DFT results

Task: estimate the r2SCAN+D3(BJ) result for AuInTe2 (space group Pccm).
Answer: effective mass of electrons 0.25 m0

Q: What does HSEsol give for the (100) surface of MgCdSSe (space group Pmn21) (6.2 Å film)?
A: The calculated energy band gap is 3.18 eV.

Task: estimate the HSE06 result for a Pb substitutional on Sn (PbSn) in BaAu$_{2}$Sn (space group P6$_{3}$/mmc) (substitution level 1/8).
Answer: ΔE$_{sub}$ 0.38 eV

Task: estimate the EV93 result for the (110) face of VMn$_{2}$Zn (space group P4/mmm) (d$_{slab}$ = 8.2 Å) (remark: doubtful).
Answer: near-Fermi-level density of states (DOS, window half-width ≈ 0.2 eV) 0.643 states/eV per atom, spin polarization near the Fermi level -41.81 % and maximum spin magnetic moment on a single atom 2.956 Bohr magnetons

Task: estimate the rev-vdW-DF2 result for the (110) face of TiW$_{2}$ (space group I4/mmm) (d$_{slab}$ = 11.1 Å).
Answer: near-Fermi-level density of states (DOS, window half-width ≈ 0.2 eV) 0.938 states/eV per atom

Task: estimate the r2SCAN result for the (110) face of Ta$_{3}$In (space group P4/mmm) (d$_{slab}$ = 12.1 Å).
Answer: workfunction 4.78 eV

Q: What does LDA give for a S substitutional on Br (SBr) (site 1 of 3) in KTl$_{4}$Br$_{5}$ (space group Immm) (substitution level 1/15)?
A: The ΔE$_{sub}$ is 2.29 eV.

Q: What does PET-OMat-S (machine-learned potential) give for a neutral Al-on-Mg antisite (next to 2 Cu and 10 Mg) in Mg14CuAl (space group P-6m2) (48-atom cell, from the pure elements)?
A: The formation enthalpy is 0.00 eV.

Task: estimate the optB88-vdW result for Sr2TeBr2 (space group R-3m).
Answer: directional harmonic mean hole mass ⟨1/m$_{h}$*⟩⁻¹ 0.698 m0

Q: What does HSE06 give for a neutral F vacancy defect (VF) in MnTiF$_{6}$ (space group R$\bar{3}$) (pure-element reservoirs, 32-atom supercell) (remark: doubtful: it includes the strain energy of another functional's geometry)?
A: The formation enthalpy is 4.93 eV.

Q: What does PET-OMat-S (machine-learned potential) give for a neutral Mg vacancy defect (VMg) (next to 2 In and 10 Mg) in Mg$_{7}$In (space group C2/m) (32-atom supercell, In-rich conditions)?
A: The formation enthalpy is 0.64 eV.

Task: estimate the HSE12s result for the (010) face of ordered AlAs$_{0.4}$Sb$_{0.6}$ (space group Cm) (d$_{slab}$ = 4.2 Å).
Answer: calculated minimum direct band gap 2.311 eV